DFT results

Compound & Space group & Case & Theory & Density of electronic states g(E) within roughly 0.4 eV on either side of the Fermi level [states/eV per atom] \\
\hline
KRu2S6 & Fd-3m, cubic & at a pressure of 8 GPa & optB88-vdW & 0.818 \\